When SiHI₂(ads) on Mo₃Si(110) (Si-term., 3.0 CO/nm² preadsorbed) (1.35 nm² of surface per periodic cell) is calculated with r2SCAN+rVV10//rev-vdW-DF2 (remark: the same calculation in rev-vdW-DF2 missed its lab check on clean surfaces; an adsorbed state may be short-lived), the change in adsorption energy from the clean surface (positive if weaker) is -0.04 eV.

We ran PBEsol on r2SCAN geometries on interstitially incorporated Zn in amorphous W₂C (atom relaxed after insertion at the largest voids, unweighted mean over sites) (remark: the same calculation in r2SCAN missed its lab check; a learned potential made the glass; the glass settled further at some sites; some hops don't start from their lowest state; single hops understate the barrier to diffusion) and found that its barrier of the easiest single hop is 2.34 eV and its solution energy at the easiest hop's saddle (against bulk Zn) is 3.34 eV.

We ran rev-vdW-DF2//r2SCAN+rVV10 on the reaction H(surface) + HF(g) → F(surface) + H2(g) on 4H-SiC(000-1), with one H on each top C atom, after replacing 6.1 H per nm² by F (0.98 nm² cell) (remark: r2SCAN+rVV10 missed its lab check on metals; a rebuilt layer, which a real surface needn't reach; on the hexagonally stacked one of this polytype's two terraces) and found that its mean reaction energy (from zero up to this coverage) is 0.41 eV and its mean reaction energy (from 3.1 per nm² up to this coverage) is -0.46 eV.

We ran r2SCAN+rVV10 on r2SCAN geometries on one impact of a neutral 25 eV C atom on clean Si(100)-p(2×2) with buckled dimers (perpendicular impact, aimed 1.79 Å laterally from a surface Si at the very top and 0.84 Å from a deeper Si 1.4 Å beneath the top, 0 K slab, at the instant of greatest force on the projectile) (remark: not checked against measurements; one trajectory, not a mean) and found that its potential energy (relative to the slab at rest and the projectile far away) is 7.49 eV.

We ran PBEsol on a single Ta adatom at a close-packed step of Al(100) (remark: the same calculation in r2SCAN+rVV10 missed its lab check on barriers; the adatom is metastable, as it's lower once it enters or rearranges the surface; it may sink or react before it hops) and found that its hopping barrier along the step's foot is 0.302 eV.

When Al(N(CH3)2)F2 adsorbed on Al-terminated D023-ZrAl3(110) is calculated with detailed balance with unit sticking on rev-vdW-DF2 (remark: this method missed its lab check on binding energies), the log10 of the desorption rate constant in s⁻¹ (200 °C) is -9.3, the log10 of the desorption rate constant in s⁻¹ (300 °C) is -4.6 and the log10 of the desorption rate constant in s⁻¹ (400 °C) is -1.2.

We ran RPBE on r2SCAN geometries on interstitially incorporated Na in amorphous W₃₆Si₁₄N₅₀ (atom relaxed after insertion at the largest voids, unweighted mean over sites) (remark: not checked against measurements; a learned potential made the glass; the glass settled further at some sites) and found that its solution energy (against bulk Na) is -0.67 eV.

When a Br atom (in Br2Si; bonded to Si, and to Ti of the surface; one of 2 alike) of reacted SiBr4 (split into Br2Si (on Si and Ti) and 2 × Br (on Ti)) on pristine (001) facet of C54-type TiSi₂ (surface coverage 0.64 nm⁻²) is calculated with r2SCAN+rVV10 (remark: the thin slab distorts; the surface is metastable, as it has a lower form; other products may be lower), the bond length Br-Si is 2.34 Å, the bond length Br-Ti (to the surface) is 2.84 Å and the height above the adsorbate-free surface's top heavy atom is 2.8 Å.

When Tc on Al's site in wurtzite AlN [P63mc] (net spin 0 μB at charge 0 and 1 μB at charge -1, in a metastable form at charge -1) is calculated with r²SCAN (remark: such values missed their lab check), the emission width at 0 K (hole capture at charge -1) is 0.55 eV.

When the pre-reactive complex for the protonolysis reaction Al(C₂H₅)₃ + CH₃CH₂OH → Al(CH₃CH₂O)(C₂H₅)₂ + C₂H₆ in the gas phase (spin-zero state) is calculated with r2SCAN-D4//ωB97X-D3(BJ) (remark: not checked against measurements), the enthalpy at 298 K relative to the separated reactants is -88.0 kJ/mol.

We ran LAK on r2SCAN geometries on an O atom (bonded to 1 Ga and 2 Zn; to 2 Ga and 2 Zn without the defect; 3.23 Å from the defect) at interstitial H (charge -1; as a hydroxyl; nearest metals Zn at 2.2 Å, Zn at 2.5 Å, Ga at 2.7 Å, Ga at 2.8 Å and Ga at 3.0 Å) in amorphous gallium-zinc oxide (1:1 Ga:Zn) (remark: such values missed their lab check; a learned potential made the glass; metals trap two of the electrons) and found that its quadrupole coupling C_Q of ¹⁷O is -3.24 MHz.

When an S vacancy with added F near the interface of h-BN on monolayer MoS2 (1.5 Å into the monolayer MoS2 from interface 1) is calculated with r2SCAN+rVV10 (remark: one site in one model; shallow levels aren't counted; includes a wider rearrangement of the stack), the stable charge with the Fermi level at the VBM of monolayer MoS2 is 1 e and the stable charge with the Fermi level at the CBM of monolayer MoS2 is 0.00 e.

We ran r2SCAN with a full core hole on an O atom (neighbours Ga at 1.82 Å (which has 4 O), Ga at 1.85 Å (4 O), Ga at 1.95 Å (5 O)) in amorphous gallium-zinc oxide (5:1 Ga:Zn) (quenched sample no. 1, free of defects, convolved with a 1 eV broadening function, energies calibrated on the observed peak of ZnO) (remark: such values missed their lab check; a learned potential made the glass) and found that its onset of the O K-edge absorption (where the cross-section reaches 0.25 Mb) is 533.28 eV, its centroid of the O K-edge absorption (over 528 to 548 eV) is 539.10 eV, its peak energy of the O K-edge absorption (1st of 4 peaks) is 535.0 eV, its peak energy of the O K-edge absorption (2nd of 4 peaks) is 538.6 eV, its peak energy of the O K-edge absorption (3rd of 4 peaks) is 541.2 eV and its peak energy of the O K-edge absorption (4th of 4 peaks) is 545.8 eV.

When the decomposition of adsorbed TaCl₅ to adsorbed TaCl₄ and adsorbed Cl on aluminum-terminated Al₃Ta(110) with 17.2 preadsorbed aluminum atoms per square nanometer (1.4 nm² of surface per periodic cell) is calculated with harmonic transition-state theory on RPBE//rev-vdW-DF2 (remark: no saddle was found on the path; may be too fast, as any rise to the separated fragments isn't counted), the log10 of the reaction probability per collision from the gas (300 °C) is -10.2.

When a Si atom (bonded to 2 Si at 2.31 to 2.34 Å and 1 Ge at 2.44 Å; 0.0 Å from the defect's centre; 0.7 Å into the Si0.75Ge0.25 from the interface) at a Si dangling bond (backed by two Si and one Ge, a centre of the Pb family) (charge -1; 0.7 Å into the Si0.75Ge0.25 from the interface) in a stack of SiO₂/Si₀.₇₅Ge₀.₂₅(001) system with the in-plane lattice parameter fixed to that of Si is calculated with PBEsol ΔSCF on HSE06 geometries (remark: atoms' shifts narrowly missed their lab check; one small model of the interface; the alloy is an ordered stand-in; the frozen core made Si's shifts 12% too large in test molecules), the core-level Si 2p binding-energy shift (relative to the same atom without the defect) is -1.24 eV, the initial-state part of the Si 2p shift (relative to the same atom without the defect) is -1.02 eV and the final-state (screening) part of the Si 2p shift (relative to the same atom without the defect) is -0.22 eV.

When the band of the antisymmetric C-H stretch of CH3 bonded to Si (5 modes per cell) at the reacting site after the step SiMe3Cl → SiMe3* + Cl* on clean α-Al₂O₃(0001) surface (cell covering 1.4 square nanometres) is calculated with rev-vdW-DF2 (remark: such values missed their lab check in r2SCAN+rVV10; other bonds also changed, which the equation doesn't show; the product may have lower forms), the harmonic wavenumber (intensity-weighted mean) is 3025 cm-1.

When an Al vacancy adjacent to a substitutional F impurity at the O site in rhombohedral AlLaO₃ [R3̄c, #167] (minimum-energy configuration at every charge state) is calculated with HSE06 (remark: rough, as the host's stress is far from linear; not checked against measurements), the lowest principal value of the elastic dipole (positive if it expands the crystal) (charge -2, Fermi level at the valence band top) is 6.8 eV, the middle principal value of the elastic dipole (positive if it expands the crystal) (charge -2, Fermi level at the valence band top) is 9.8 eV and the highest principal value of the elastic dipole (positive if it expands the crystal) (charge -2, Fermi level at the valence band top) is 11.0 eV.

When a substitutional Ti impurity at the Zr site adjacent to a substitutional La impurity at the Zr site in m-ZrO₂ (charge -2, spin 1/2, about C1 symmetry, nucleus: Zr with 7 O at 2.05 to 2.32 Å, 3.55 Å from the atom with the most spin) is calculated with DD-PBE0 on HSE06 geometries (remark: not checked against measurements), the quadrupole coupling eQVzz/h of ⁹¹Zr is -30.9 MHz.

When the Ta interstitial in Al₇BN₈ [Cm, #8] (atomically ordered alloy) is calculated with r2SCAN with HSE06 band edges (remark: a lower state may be missing; spin-orbit coupling matters here, and is left out; less sure for a partly filled d or f shell; the host's gap may be too narrow), the transition level above valence band (0/-1) is 3.14 eV and the transition level below conduction band (0/-1) is 1.95 eV.

We ran rev-vdW-DF2//r2SCAN+rVV10 on the reaction Mg(acnac)2* → Mg vacancy + Mg(acnac)2(g) (acnac = 4-iminopent-2-en-2-olate) at a top Mg atom (originally bonded to 5 F) on (110) surface of MgF₂ (simulation cell with a 1.58 nm² cross-section parallel to the surface) (remark: not checked against measurements; a state may be metastable) and found that its desorption energy of the etch product is 3.43 eV.

When the removal of one surface atom as IrO2(g) on O/Ir(100) with 13.6 O atoms nm⁻² adsorbed on the originally clean surface (simulation cell with a 1.18 nm² cross-section parallel to the surface) is calculated with RPBE//r2SCAN+rVV10 (remark: not checked against measurements; an upper bound), the removal energy (at the easiest site found, with any ligands taken from the surface) is 2.94 eV.

We ran optB88-vdW//rev-vdW-DF2 on the reaction Mo((CH3)3CN)2(N(CH3)2)2* + H* → Mo((CH3)3CN)2(N(CH3)2)* + HN(CH3)2* on Si-terminated tetragonal MoSi2(112) precovered with 4.8 H per nm² (1.65 nm² of surface per periodic cell) (remark: the same calculation in rev-vdW-DF2 missed its lab check on clean surfaces' barriers; the surface itself rearranges) and found that its activation barrier from the separately adsorbed reactants is 1.05 eV.

We ran B3LYP-D4/C-PCM on the second transition state in the aqueous cleavage of the Hf-N bond of HfF3-NH2 (a cluster model of the oxidised surface of a nitride of Hf) by H2O2 (keeping its O-O bond) (3 further explicit waters, etchant at 1 mol/L, a path on which the metal first binds the new group; at this point: 3 H transfers) and found that its Hf-N distance (bond to the leaving group) is 2.386 Å and its magnitude of the imaginary frequency is 632 cm-1.

When an In vacancy near the interface of Al2O3 on In-terminated InP(001) (0.2 Å into the InP from interface 1, the upper cation-terminated (001) face of InP against Al2O3, at a site bonded to 3 O + 2 P) is calculated with r²SCAN (remark: one site in one model; shallow levels aren't counted; the defect moves or rebonds away from this site; includes a wider rearrangement of the stack), the stable charge with the Fermi level at the VBM of InP is 1 e and the stable charge with the Fermi level at the CBM of InP is -3 e.